{"compound": "c-Si", "system": "Au-Cr pair (Au_Si–Cr_i), M_tot = 3 μ_B at q = 0, M_tot = 4 μ_B at q = -1", "method": "hybrid DFT (HSE06)", "remark": "such values missed their lab check", "Franck–Condon energy EFC in final charge state 0, from the ground-state geometry of initial charge state -1 [eV]": 0.11, "SHR in charge state 0, from the geometry of charge state -1": 6.7, "accepting-mode phonon energy ħΩ for charge state 0, along the 0/-1 configuration coordinate [meV]": 16, "Franck–Condon energy EFC in final charge state -1, from the ground-state geometry of initial charge state 0 [eV]": 0.09, "SHR in charge state -1, from the geometry of charge state 0": 6.2, "accepting-mode phonon energy ħΩ for charge state -1, along the 0/-1 configuration coordinate [meV]": 15}
{"compound": "low quartz (SiO2)", "system": "F-vacancy pair (F_O–v_O), N↑ − N↓ equivalent to 0 μB at q = +3 and 1 μB at q = +2, higher-lying local minimum at q = +2", "method": "hybrid DFT (HSE06)", "remark": "one charge is never the lowest (negative U); the pair isn't bound at some charges; an unsure charge correction; from an extrapolated curve; such values missed their lab check", "Franck–Condon energy EFC in final charge state +2, from the ground-state geometry of initial charge state +3 [eV]": 3.79}